When bis(ethylcyclopentadienyl)ruthenium adsorbed on a full inhibitor layer of butyltrihydroxysilane (bound by Si(nBu)(OH)3 → SiC4H11O3* + H*; 2.8 per nm²), less one molecule per cell, on SiOCH, modeled as methylated amorphous SiO2 with 2.8 Si-CH3 and 1.4 OH per nm² (surface cell area 1.45 nm²) is calculated with rev-vdW-DF2//r²SCAN+rVV10 (remark: not checked against measurements; one patch of a glass that a learned potential made; the slab may have a lower form), the energy of molecular adsorption, with negative values meaning bound is -0.81 eV.
We ran rev-vdW-DF2//r²SCAN+rVV10 on tetraisopropoxohafnium adsorbed on a full inhibitor layer of aniline (bound by aniline → C6H6N* + ½ H2; 1.9 per nm²) on clean ruthenium (0001) surface (surface cell area 1.57 nm²) (remark: not checked against measurements) and found that its energy of molecular adsorption, with negative values meaning bound is -1.60 eV.